Formula, Space group, Functional, Plasma frequency [eV], √⟨v_F²⟩ [×10⁵ m/s], ρ0λ product [×10⁻¹⁶ Ω m²], "ħω_p,min [eV]", "ωp,max [eV]", ρλ product along the best axis [×10⁻¹⁶ Ω m²]
V2Pt, Fmmm, DFT (r2SCAN), 4.06, 2.95, 9.51, 3.55, 4.49, 7.48
Pt2MoMg, "P4/mmm, tetragonal", DFT (r2SCAN), 5.85, 6.31, 10.2, 4.93, 6.27, 9.35